Simulation summary

At the GGA-PBEsol level, the (110) surface of SnCdSe2 (P4/mmm) (5.8 Å film) (remark: doubtful) shows a vacuum work function of 4.27 eV.

At the vdW-DF2 level, a (11-20) slab of rhombohedral AuAg3In (R3m, #160) (10.4 Å thick) shows an average DOS within approximately ±0.2 eV of the Fermi level of 0.415 states/eV per atom.